Calculated properties

DFT (r2SCAN) run on trigonal Cd4MgGe2Te4Se3 (space group P3m1) finished: volume per atom = 30 Å3/atom
DFT (r2SCAN) run on tetragonal Fe25Ti11Ge12 (space group P4/mmm) finished: shear modulus = 143 GPa, modulus of elasticity in tension = 357 GPa